formula & space group & functional & result \\
\hline
Al3O3N & R-3m & r2SCAN meta-GGA & Al root mean square displacement (1D RMSD) at 0 K 0.042 Å; O root mean square displacement (1D RMSD) at 0 K 0.048 Å; N root mean square displacement (1D RMSD) at 0 K 0.046 Å \\
nickel orthotitanate (Ni$_2$TiO$_4$) & Fd$\bar{3}$m, no. 227 & r²SCAN+U & Ni root mean square displacement (1D RMSD) at 0 K 0.038 Å; Ti root mean square displacement (1D RMSD) at 0 K 0.037 Å; O root mean square displacement (1D RMSD) at 0 K 0.054 Å \\
germanium selenide (GeSe) & R$\bar{3}$m, no. 166 & r²SCAN+rVV10 & Ge root mean square displacement (1D RMSD) at 0 K 0.047 Å; Se root mean square displacement (1D RMSD) at 0 K 0.045 Å \\
monoclinic lanthanum oxyorthosilicate & - & r2SCAN meta-GGA & La root mean square displacement (1D RMSD) at 0 K 0.033 Å; Si root mean square displacement (1D RMSD) at 0 K 0.042 Å; O root mean square displacement (1D RMSD) at 0 K 0.059 Å \\
manganese germanium nitride (MnGeN$_2$) & Pna2$_1$, no. 33 & r2SCAN meta-GGA & Mn root mean square displacement (1D RMSD) at 0 K 0.043 Å; Ge root mean square displacement (1D RMSD) at 0 K 0.034 Å; N root mean square displacement (1D RMSD) at 0 K 0.051 Å \\
thallium gallium diselenide (TlGaSe$_2$) & I4/mcm, no. 140 & r²SCAN+rVV10 & Tl root mean square displacement (1D RMSD) at 0 K 0.052 Å; Ga root mean square displacement (1D RMSD) at 0 K 0.046 Å; Se root mean square displacement (1D RMSD) at 0 K 0.046 Å \\
PdZrF$_6$ & R$\bar{3}$, no. 148 & r2SCAN meta-GGA & Pd root mean square displacement (1D RMSD) at 0 K 0.039 Å; Zr root mean square displacement (1D RMSD) at 0 K 0.038 Å; F root mean square displacement (1D RMSD) at 0 K 0.071 Å \\
BaGd$_2$PdO$_5$ & P4/mbm, no. 127 & r2SCAN meta-GGA & Ba root mean square displacement (1D RMSD) at 0 K 0.037 Å; Gd root mean square displacement (1D RMSD) at 0 K 0.031 Å; Pd root mean square displacement (1D RMSD) at 0 K 0.031 Å; O root mean square displacement (1D RMSD) at 0 K 0.061 Å \\